PBEsol gives RuCo8 (space group #139) (on the lattice of RuIr8) a density of states within about 0.2 eV of the Fermi level of 1.318 states/eV per atom, a spin polarisation near the Fermi level of -69.63 % and a largest spin moment on one atom of 2.006 μB. PBEsol gives RuIrCo6 (space group Pmm2) a lattice constant a of 2.567 Å, a lattice constant b of 7.959 Å, a lattice constant c of 4.445 Å, a density of 11.83 g/cm³ and a mean distance to the nearest neighbour of 2.450 Å.